1. Ti₃S₂ (titanium sulfide) (R32, #155): PET-OMat-S (machine-learned potential) formation energy from the elements -0.93 eV per atom